With r2SCAN+rVV10, we obtain for Pm-3m PrCd(110) on Fm-3m Cu(111) a W_sep of 2.56 J/m2, a shortest distance across the interface of 2.59 Å and a V_CPD of -1.38 eV.